crystal & space group & functional & elastic stiffness c44 [GPa] & VRH Poisson's ratio & speed of sound (longitudinal, polycrystalline) [km s⁻¹] & speed of sound (shear waves, polycrystal) [km s⁻¹] & Θ$_D$ (elastic) [K] \\
\hline
IrCuAl$_6$ & #123 & MACE-MPA-0 (machine-learned potential) & 31.32 & 0.373 & 5.405 & 2.433 & 335.1 \\
MgScPtAg & #216 & r2SCAN & 52.78 & 0.345 & 4.295 & 2.087 & 268.5 \\
Hg3SSeTe & #156 & PBEsol & 11.84 & 0.372 & 2.920 & 1.319 & 143.4 \\
Y$_2$ZrInN & #123 & SevenNet-0 (machine-learned potential) & 28.71 & 0.320 & 4.747 & 2.441 & 294.6 \\